Computed values

formula & space group & system & method & remark & result \\
\hline
CsNb$_3$O$_8$ & Cmcm & - & HSE06 & - & net magnetic moment μ 0.00 μB/atom \\
Li$_3$Zn$_5$Al$_3$ & P3m1 & - & r2SCAN & - & mean atomic volume 15.0 Å³ per atom \\
LuWB4 & Pbam & - & r2SCAN & - & net magnetic moment μ 0.00 μB/atom \\
CoAl(BO$_3$)$_2$ & R-3 & (10-17) surface plane, spin-restricted & r2SCAN & may be polar & specific surface energy 1.90 J m⁻² \\
CsSrLaNi$_6$P$_6$ & P4/nmm & (001) surface plane, spin-restricted & r2SCAN & - & specific surface energy 0.36 J m⁻² \\
Mg$_2$Hg & I4/mmm & - & r2SCAN & - & rigidity modulus 20 GPa; tensile modulus 54 GPa \\
Na$_6$Cu$_3$Ti$_2$GeO$_{12}$ & C2/m & - & r²SCAN+U & - & crystallographic density D$_x$ 4.54 g/cc; signed distance to the hull of all other phases (positive above) 44 meV per atom \\
PtBi$_6$Te$_2$ & P-3m1 & - & r²SCAN+D4 & - & rigidity modulus 18 GPa; tensile modulus 46 GPa \\
Cs$_7$Li$_4$TlTa$_4$O$_{16}$ & Pm & (100) surface plane & r2SCAN & - & specific surface energy 0.17 J m⁻² \\
Gd$_2$GeO$_5$ & P2$_1$/c & - & r2SCAN & without scattering by spins & κ$_{ph}$,a (300 K, r2SCAN BTE) 1.72 W/m-K; lattice thermal conductivity along the b axis at room temperature (BTE, r2SCAN) 2.40 W/m-K; lattice thermal conductivity κ$_L$ in the c direction at room temperature from the phonon BTE with the r2SCAN functional 2.47 W/m-K; isotopically pure average lattice thermal conductivity at room temperature (r2SCAN, BTE) 2.14 W/m-K; max. principal κ$_L$ (300 K, BTE, r2SCAN) 2.54 W/m-K \\
Na$_3$Ca$_5$Bi$_6$ & R3 & - & PBEsol & - & mean atomic volume 31.1 Å³ per atom \\
MgSn(BO3)2 & R-3 & - & HSE06 & - & net magnetic moment μ 0.00 μB/atom \\
Al$_2$TiO$_5$ & Pnma & - & r2SCAN & - & compression modulus 207 GPa \\
MoTc$_2$Si & P4/mmm & - & PBEsol & - & formation energy -0.23 eV/atom \\
Rb6PdGe4Cl24 & C2/m & - & HSE06 & - & calculated band gap E$_g$ 2.93 eV \\
BaThTe3 & Pnma & temperature: 900, bands: hse06, carriers: holes, doping: 19 & strained cells' levels (r²SCAN, without spin-orbit coupling) & - & DP constant for holes 1.2 eV \\
CsMgH$_3$ & P6$_3$/mmc & - & r2SCAN & - & net magnetic moment μ 0.00 μB/atom \\
Sc$_6$WO$_{12}$ & R-3 & - & r2SCAN & - & formation energy -3.23 eV/atom \\
ZnIn$_{22}$SnO$_{32}$ & R3m & - & r²SCAN+rVV10 & - & crystallographic density D$_x$ 6.84 g/cc; signed distance to the hull of all other phases (positive above) 115 meV per atom; energy of cohesion 4.47 eV/atom; density of states at the Fermi level 0.12 per eV per atom \\
CaTa$_2$O$_6$ & P-3 & - & HSE06, on the structure from r²SCAN & - & ion-clamped dielectric constant from the HSE06 hybrid functional 3.74 \\
Be6TiGe2O12 & P-1 & - & r²SCAN, Reuss's bound at 300 K & - & bulk modulus in the Reuss approximation at room temperature from the r2SCAN meta-GGA 161.0 GPa \\
YBi$_7$Au$_4$O$_{18}$ & P1 & - & HSE06 & - & calculated band gap E$_g$ 2.22 eV \\
InSnSbO6 & P42nm & - & r2SCAN & - & compression modulus 200 GPa \\
Sc$_2$WO$_6$ & P4$_2$/mnm & - & r2SCAN & - & max. principal κ$_L$ (300 K, BTE, r2SCAN) 10.43 W/m-K; κ$_{lat}$/α$_{linear}$ (r2SCAN, 300 K) 2.11 MW/m \\